When Zr2Al (I4/mcm, #140) is calculated with TM, the cell volume per atom is 21 Å³/atom.